First-principles data

Within r²SCAN, Cu$_3$PdLa$_2$Sb$_4$ in P$\bar{4}$m2 is found to have a mean net atomic charge of La from Bader analysis of 1.58 e, a mean net atomic charge of Pd from Bader analysis of -0.69 e, a mean net atomic charge of Cu from Bader analysis of -0.16 e and a mean net atomic charge of Sb from Bader analysis of -0.50 e. Within r²SCAN, Pt3Sn2 in Cmcm is found to have a mean net atomic charge of Pt from Bader analysis of -0.68 e and a mean net atomic charge of Sn from Bader analysis of 1.02 e. Within r²SCAN, Sr4AlSn3 in Pmm2 is found to have a mean net atomic charge of Sr from Bader analysis of 1.33 e, a mean net atomic charge of Al from Bader analysis of -0.72 e and a mean net atomic charge of Sn from Bader analysis of -1.54 e. In$_2$Ag$_4$MgBa in R$\bar{3}$m was studied in r²SCAN, where its mean net atomic charge of Ba from Bader analysis equals 1.27 e, its mean net atomic charge of Mg from Bader analysis equals 1.56 e, its mean net atomic charge of Ag from Bader analysis equals -0.73 e and its mean net atomic charge of In from Bader analysis equals 0.04 e. RuGaCa$_2$O$_6$ in P2$_1$/c was studied in r²SCAN, where its mean net atomic charge of Ca from Bader analysis equals 1.61 e, its mean net atomic charge of Ga from Bader analysis equals 2.03 e, its mean net atomic charge of Ru from Bader analysis equals 2.11 e and its mean net atomic charge of O from Bader analysis equals -1.22 e. Within r²SCAN, VTi$_4$Si$_3$ in I4/mcm is found to have a mean net atomic charge of Ti from Bader analysis of 1.14 e, a mean net atomic charge of V from Bader analysis of 0.60 e and a mean net atomic charge of Si from Bader analysis of -1.72 e. MoSr$_2$O$_4$ in Immm was studied in r2SCAN+U, where its mean net atomic charge of Sr from Bader analysis equals 1.59 e, its mean net atomic charge of Mo from Bader analysis equals 2.29 e and its mean net atomic charge of O from Bader analysis equals -1.37 e. UNa$_5$O$_5$ in C2/m was studied in r2SCAN+U, where its mean net atomic charge of Na from Bader analysis equals 0.85 e, its mean net atomic charge of U from Bader analysis equals 2.72 e and its mean net atomic charge of O from Bader analysis equals -1.40 e. In$_2$Au$_5$Ba in Pnma was studied in r²SCAN, where its mean net atomic charge of Ba from Bader analysis equals 1.42 e, its mean net atomic charge of Au from Bader analysis equals -0.57 e and its mean net atomic charge of In from Bader analysis equals 0.71 e. C18H15F3O2S2 in P-1 was studied in r2SCAN+rVV10, where its mean net atomic charge of C from Bader analysis equals 0.14 e, its mean net atomic charge of H from Bader analysis equals 0.11 e, its mean net atomic charge of O from Bader analysis equals -1.21 e, its mean net atomic charge of S from Bader analysis equals 0.11 e and its mean net atomic charge of F from Bader analysis equals -0.68 e. Within r²SCAN, Au6Zn8Ge in R-3 is found to have a mean net atomic charge of Au from Bader analysis of -0.81 e, a mean net atomic charge of Zn from Bader analysis of 0.56 e and a mean net atomic charge of Ge from Bader analysis of 0.38 e. Within r²SCAN, In$_2$PbS$_4$ in Pnma is found to have a mean net atomic charge of Pb from Bader analysis of 1.14 e, a mean net atomic charge of In from Bader analysis of 1.45 e and a mean net atomic charge of S from Bader analysis of -1.01 e. Within r²SCAN, Ni$_2$HfB$_4$ in Immm is found to have a mean net atomic charge of Hf from Bader analysis of 1.74 e, a mean net atomic charge of Ni from Bader analysis of 0.22 e and a mean net atomic charge of B from Bader analysis of -0.55 e. Fe$_4$NbZr$_5$ in P4/mmm was studied in r²SCAN, where its mean net atomic charge of Zr from Bader analysis equals 1.13 e, its mean net atomic charge of Nb from Bader analysis equals -0.68 e and its mean net atomic charge of Fe from Bader analysis equals -1.25 e. Within r2SCAN+U, TiRhMnO$_6$ in P$\bar{3}$1c is found to have a mean net atomic charge of Mn from Bader analysis of 2.05 e, a mean net atomic charge of Rh from Bader analysis of 1.62 e, a mean net atomic charge of Ti from Bader analysis of 2.35 e and a mean net atomic charge of O from Bader analysis of -1.00 e. Within r2SCAN+U, CrIn$_3$O$_6$ in R$\bar{3}$ is found to have a mean net atomic charge of In from Bader analysis of 1.96 e, a mean net atomic charge of Cr from Bader analysis of 1.88 e and a mean net atomic charge of O from Bader analysis of -1.29 e. Within r²SCAN, Ga$_3$AgK$_2$F$_{12}$ in R$\bar{3}$m is found to have a mean net atomic charge of K from Bader analysis of 0.93 e, a mean net atomic charge of Ag from Bader analysis of 0.81 e, a mean net atomic charge of Ga from Bader analysis of 2.21 e and a mean net atomic charge of F from Bader analysis of -0.77 e. Within r2SCAN+rVV10, AuRhBa$_2$N in P4/mmm is found to have a mean net atomic charge of Ba from Bader analysis of 1.28 e, a mean net atomic charge of Rh from Bader analysis of -0.24 e, a mean net atomic charge of Au from Bader analysis of -1.03 e and a mean net atomic charge of N from Bader analysis of -1.29 e. Within r²SCAN, Pt$_2$CoSc$_8$ in C2/m is found to have a mean net atomic charge of Sc from Bader analysis of 1.31 e, a mean net atomic charge of Co from Bader analysis of -3.51 e and a mean net atomic charge of Pt from Bader analysis of -3.50 e. Within r²SCAN, Li$_7$AsN$_4$ in P4$_2$/nmc is found to have a mean net atomic charge of Li from Bader analysis of 0.86 e, a mean net atomic charge of As from Bader analysis of 2.02 e and a mean net atomic charge of N from Bader analysis of -2.01 e. Within r2SCAN+rVV10, Bi$_2$NiLa$_4$ in I4/mmm is found to have a mean net atomic charge of La from Bader analysis of 1.26 e, a mean net atomic charge of Ni from Bader analysis of -1.47 e and a mean net atomic charge of Bi from Bader analysis of -1.78 e. MgGaSn4 in P21/c was studied in r²SCAN, where its mean net atomic charge of Mg from Bader analysis equals 1.49 e, its mean net atomic charge of Ga from Bader analysis equals -0.20 e and its mean net atomic charge of Sn from Bader analysis equals -0.32 e. niobium disulphide in P$\bar{6}$m2 was studied in r2SCAN+rVV10, where its mean net atomic charge of Nb from Bader analysis equals 1.73 e and its mean net atomic charge of S from Bader analysis equals -0.87 e. Within r²SCAN, DyTb$_5$N$_6$ in C2/m is found to have a mean net atomic charge of Tb from Bader analysis of 1.88 e, a mean net atomic charge of Dy from Bader analysis of 1.89 e and a mean net atomic charge of N from Bader analysis of -1.88 e.